Calculated properties

sublimation Ga2(C5H9O2)2(C4H9)4(s) → Ga2(C5H9O2)2(C4H9)4(g) (C5H9O2 has SMILES [O-]CC1CCCO1, C4H9 has SMILES [CH2-]C(C)C), molecular crystal, space group P-1, 1 formula unit per primitive cell, hypothetical packing copied from the Al analogue; rev-vdW-DF2 (remark: this method missed its lab check on differences between like compounds); Δ_subE_ZPE -3.4 kJ mol⁻¹
sublimation In2(C4H11OSi)2(CH2SiMe3)4(s) → In2(C4H11OSi)2(CH2SiMe3)4(g) (C4H11OSi has SMILES C[Si](C)(C)C[O-], CH2SiMe3 has SMILES C[Si](C)(C)[CH2-]), molecular crystal, space group P-1, 2 formula units per primitive cell, hypothetical packing copied from the Ga analogue; rev-vdW-DF2 (remark: this method missed its lab check on differences between like compounds); Δ_subE_ZPE -4.9 kJ mol⁻¹
solid Fe(C8H13SeSi)(C5H5) (C8H13SeSi has SMILES C[Si](C)(C)[Se]c1ccc[cH-]1), molecular crystal, space group Pnma, 4 formula units per primitive cell; rev-vdW-DF2 (remark: this method missed its lab check on differences between like compounds); Δ_subE_ZPE -3.6 kJ mol⁻¹
solid Y(thd)3(bipy), molecular crystal, space group P-1, 2 formula units per primitive cell, hypothetical packing copied from the Dy analogue; rev-vdW-DF2 (remark: this method missed its lab check on differences between like compounds); Δ_subE_ZPE -5.6 kJ mol⁻¹